{"formula": "PtNiGe₂", "sg": "Pmn2₁", "case": "-3% strain along the [010] axis, no transverse cell relaxation", "xc": "GGA-PBEsol", "mean distance to the nearest neighbour [Å]": 2.398, "shortest distance from Pt to its first shell of neighbours [Å]": 2.385, "longest distance from Pt to its first shell of neighbours [Å]": 2.875}
{"formula": "PdAuSn₈", "sg": "C222", "case": "+1.6% (010) biaxial strain, out-of-plane dimension fixed", "xc": "GGA-PBEsol", "mean distance to the nearest neighbour [Å]": 2.813, "shortest distance from Sn to its first shell of neighbours [Å]": 2.801, "longest distance from Sn to its first shell of neighbours [Å]": 3.072}
{"formula": "SrSi₂", "sg": "P3̄m1", "case": "in the unit cell of CaSi₂", "xc": "GGA-PBE", "mean distance to the nearest neighbour [Å]": 2.603, "mean distance from the Sr site to its 6 nearest neighbours [Å]": 3.073}
{"formula": "CdSnO3", "sg": "R-3", "case": "on the lattice of MnSnO3", "xc": "GGA-PBEsol", "mean distance to the nearest neighbour [Å]": 2.041, "mean distance from the Cd site to its 6 nearest neighbours [Å]": 2.263}
{"formula": "ScLaCrGa6", "sg": "F-43m", "case": "on the lattice of SmLaCrGa6", "xc": "GGA-PBE", "mean distance to the nearest neighbour [Å]": 2.682, "mean distance from the Sc site to its 12 nearest neighbours [Å]": 3.190}
{"formula": "W₃MoGe₃Si₅", "sg": "P4mm", "case": "+2.4% (001) biaxial strain, out-of-plane dimension fixed", "xc": "GGA-PBEsol", "mean distance to the nearest neighbour [Å]": 2.609, "shortest distance from Si to its first shell of neighbours [Å]": 2.575, "longest distance from Si to its first shell of neighbours [Å]": 2.729}
{"formula": "AgCuPdSn", "sg": "F4̄3m", "case": "in the unit cell of AgCuNiSn", "xc": "GGA-PBEsol", "mean distance to the nearest neighbour [Å]": 2.679, "mean distance from the Pd site to its 8 nearest neighbours [Å]": 2.679}
{"formula": "MnPtAgGe", "sg": "F4̄3m", "case": "in the unit cell of MnCoAgGe", "xc": "GGA-PBEsol", "mean distance to the nearest neighbour [Å]": 2.597, "mean distance from the Pt site to its 8 nearest neighbours [Å]": 2.597}